Computed values

We ran PBE on CdHgZnS3 [P3m1] and found that its bulk modulus K is 56 GPa. We ran PET-OMat-S (machine-learned potential) on Ti5CoAl10 [P4mm] and found that its bulk modulus K is 111 GPa. When rhombohedral In₂Ga₂SbAs₃ [R3m, #160] is calculated with PET-OMat-S (machine-learned potential), the bulk modulus K is 47 GPa. When L12 Ni₃Au is calculated with EAM (force field), the bulk modulus K is 146 GPa.